Simulation summary

reaction SiH3Cl* → SiH3* + Cl* on Si-terminated C54-TiSi2(111) precovered with 10.3 Cl per nm², simulation cell of 1.36 nm² in the surface plane / rev-vdW-DF2 (remark: this method missed its lab check on clean surfaces' barriers; the surface itself rearranges; the layer rearranges into a lower form than its reference; the layer has a lower arrangement that the search missed; the barrier may be too high, as the path starts above the reactants' lowest state; counts from the reactant's rearranged layer; the top may be too high, as its layer is in a higher form than the reactant's; may include a further rebuilding of the surface) / forward barrier Ea,fwd, referenced to the adsorbed reactant: 2.37 eV / reverse activation barrier from the separately adsorbed products: 1.62 eV